Calculated properties

PET-OMat-S (machine-learned potential) predicts that rhombohedral CoCu (R$\bar{3}$m) (remark: without LO-TO splitting) has a highest phonon wavenumber at q = 0 (without LO–TO splitting) of 294 1/cm.
vdW-DF2 gives tetragonal Hf$_{5}$TiC$_{6}$ (P4/mmm) a density of states within about 0.4 eV of the Fermi energy of 0.151 states/eV per atom.
PET-OMat-S (machine-learned potential) gives rock-salt strontium sulphide a heat of formation of -2.2 eV atom⁻¹. In the lab, SrS (Fm-3m) shows a formation enthalpy of -452.3 kJ/mol (298 K).
r²SCAN predicts that Ga on the Zn site (site 1 of 3) in monoclinic Mg$_{2}$Zn$_{5}$O$_{7}$ (C2/m) (substituted fraction x = 1/15) has an a of 10.02 Å, a b of 3.020 Å, a c lattice constant of 9.032 Å, a mean distance between the dopant and its 6 nearest neighbours of 2.039 Å and a relative change in mean atomic volume of 1.147 %.
GGA-PBEsol predicts that trigonal Ta$_{4}$Nb$_{4}$CN$_{3}$ (P3m1) has a density of states within about 0.4 eV of the Fermi energy of 0.391 states/eV per atom.
HSE gives the (010) surface of Sr2SnO2S2 (C2/m) (5.7 Å film) an ionization energy of 4.4 eV.
r2SCAN+D3(BJ) predicts that tetragonal Sr$_{4}$Ag (0 0 1) (I4/m) (slab thickness = 8.1 Å) has an electron work function of 2.6 eV.
PBEsol+DMFT gives a neutral interstitial H atom in tetragonal Cs$_{2}$CuMnCl$_{6}$ (I4/mmm) (30-atom supercell) (remark: doubtful: differences from other cells or methods may come from unequal k-meshes, smearings or other settings) a largest lasting magnetic moment of any d shell in the paramagnetic regime of 4.812 μ_B and a max. d-shell μ$_{inst}$ of 4.831 μ_B.